## LaFI2, Y substituting for La in a sheet, 1 in 9
DFT-PBEsol results
substitution energy: 0.57 eV

## Cu₂SmSi₂ (C2/m, monoclinic), Ge incorporated on the Si sublattice (Ge_{Si}), 1-in-12 replacement
DFT-PBEsol results
substitution energy: 0.15 eV

## Zn₄Rh₂GeSi (P6̄m2, hexagonal), Pt incorporated on the Rh sublattice (Pt_{Rh}) (next to 3 Ge and 8 Zn), 1-in-8 replacement
BLYP results
remark: doubtful: it includes the strain energy of another functional's geometry
substitution energy: 0.10 eV

## MnAl6 (Cmcm), Mo substituting for Mn, 1 in 4
MACE-MPA-0 (machine-learned potential) results
substitution energy: 0.36 eV